{"compound": "amorphous InGaZnO4", "system": "In atom (bonded to 5 O at 2.10 to 2.21 Å), defect-free, quenched sample 5", "method": "r²SCAN with semicore states", "remark": "such values missed their lab check, which had only other elements; a learned potential made the glass", "quadrupole coupling C_Q of ¹¹⁵In [MHz]": 142}
{"compound": "Mg and Zr co-doped wurtzite AlN (16.7% and 16.7% of cation sites, respectively)", "system": "(0001) film, in-plane biaxial strain -2%, a single quasi-random Al32Mg8Zr8N48 configuration", "method": "LDA", "remark": "the same calculation in r2SCAN+rVV10 missed its lab check", "electromechanical coupling kt² [%]": 11.6}
{"compound": "gas-phase reaction MoOI4 → MoOI3 + I", "method": "a collision-limit estimate on ωB97M-V//PBE0-D3(BJ)", "remark": "not checked against measurements; spin-contaminated", "log10 of an upper bound on the high-pressure rate constant in s⁻¹ (200 °C)": 10.8, "log10 of an upper bound on the high-pressure rate constant in s⁻¹ (300 °C)": 11.9, "log10 of an upper bound on the high-pressure rate constant in s⁻¹ (400 °C)": 12.6}
{"compound": "quartz (silica)", "space_group": "P3221", "system": "oxygen–silicon divacancy (VO–VSi), charge -1, spin 1/2, about C1 symmetry, nucleus: O with 1 Si at 1.59 Å, with the most spin", "method": "HSE06", "principal ¹⁷O hyperfine value (smallest in size) [MHz]": 11.2, "principal ¹⁷O hyperfine value (middle in size) [MHz]": 13.4, "principal ¹⁷O hyperfine value (largest in size) [MHz]": -215, "core-polarization part of the isotropic ¹⁷O hyperfine coupling [MHz]": 63.8}
{"compound": "the reaction Ti(CH3CH(CH3)O)N* → Ti(CH3CH(CH3)O)* + N* on N/Ti-terminated TiN(100)", "method": "harmonic transition-state theory on rev-vdW-DF2", "remark": "this method missed its lab check on barriers", "log10 of the forward rate constant in s⁻¹ (200 °C)": -20.9, "log10 of the forward rate constant in s⁻¹ (300 °C)": -14.8, "log10 of the forward rate constant in s⁻¹ (400 °C)": -10.5, "log10 of the backward rate constant in s⁻¹ (300 °C, per site at unit coverages)": 10.5}
{"compound": "β-Si3N4(0001) (6.0 NH2/nm², 6.0 NH/nm²)", "system": "C atom (bonded to O and 2 C) of intact adsorbed hexafluoroacetylacetone (enol), 0.67 nm⁻² coverage", "method": "HSE06 ΔSCF on r²SCAN+rVV10 geometries", "remark": "not checked against measurements; at best metastable, as a reacted form is lower", "core-level C 1s binding-energy shift (relative to C bonded to O and 2 C in gaseous Hhfac, 1.23, 1.43 and 1.54 Å from its heavy neighbours) [eV]": -4.39}
{"compound": "3C-silicon carbide", "space_group": "F-43m", "system": "N substitutional on C (NC), μ_i = μ_i(pure element) for every species", "method": "r²SCAN with HSE06 band edges", "remark": "not checked against measurements", "formation energy with Fermi level in mid gap [eV]": -1.77, "most stable charge with Fermi level in mid gap [e]": 1}
{"compound": "the reaction CH3N(CH)CH2CH2N(CH3)CH3* → CH3N(CH)CH2CH2N(CH2)CH3* + H* on Al/Co-terminated CoAl(110)", "method": "rev-vdW-DF2", "remark": "not checked against measurements", "reaction energy (each species adsorbed separately) [eV]": -0.24}